First-principles data

Mn₁₅Ni₁₆Sn intermetallic in No. 225
functional: r2SCAN
cell volume per atom: 13 Å3/atom

Ti₃TaC₂ (titanium tantalum carbide) in No. 166
functional: r2SCAN
cell volume per atom: 13 Å3/atom

NpNiIr intermetallic in No. 74
functional: r2SCAN
cell volume per atom: 17 Å3/atom

SnAu₂HgTe₂Se₂ in No. 5
functional: HSE06+D3
cell volume per atom: 28 Å3/atom

K₁₆Bi₇GaCl₄₀ (potassium bismuth gallium chloride) in No. 8
functional: HSEsol
cell volume per atom: 27 Å3/atom

Rh₃SnB (rhodium tin boride) in No. 221
functional: r2SCAN
cell volume per atom: 14 Å3/atom

CuMg₅O₆ (copper magnesium oxide) in No. 12
functional: r2SCAN+U+rVV10
cell volume per atom: 9 Å3/atom

Zn₃SeS₂ in No. 9
functional: r2SCAN
cell volume per atom: 21 Å3/atom

SrMnGe2O6 in C2/c
functional: HSE06
cell volume per atom: 13 Å3/atom

Lu₃Ni₂Ga₄ intermetallic in No. 62
functional: r2SCAN
cell volume per atom: 18 Å3/atom

Zr₃Rh₄Si₄ (zirconium rhodium silicide) in No. 71
functional: r2SCAN
cell volume per atom: 16 Å3/atom

Sr3Au4Al4 in I-43m
functional: r2SCAN
cell volume per atom: 23 Å3/atom

Sb₇PF₄₀ in No. 2
functional: rev-vdW-DF2
cell volume per atom: 15 Å3/atom

La₄Zn₃O₉ (lanthanum zinc oxide) in No. 14
functional: PBEsol
cell volume per atom: 16 Å3/atom

Ba₂₄Sr₇PbO₃₂ (barium strontium lead oxide) in No. 160
functional: r2SCAN
cell volume per atom: 20 Å3/atom

Mn₆Fe₇ intermetallic in No. 2
functional: r2SCAN
cell volume per atom: 13 Å3/atom